## SiGe (space group C2/c), at 1.5 GPa
MS2 results
computed VBM–CBM gap: 0.87 eV
expt.: Si0.5Ge0.5 (alloy, amorphous): optical gap = 1.45 eV (film, hydrogenated a-Si,Ge:H, about 50 at.% Ge, glow discharge, Tauc plot)